First-principles data

With hybrid DFT (HSE06), we obtain for the (100) surface of Cu8Al3 [C2/m] (11.9 Å film) a DOS near E_F (about ±0.2 eV) of 0.301 states/eV per atom.
Calculations on a two-dimensional crystal of ordered Sb2S0.5Te2.5 [Cm] (1L nanosheet) with HSEsol yield a calculated E_g^dir of 1.179 eV.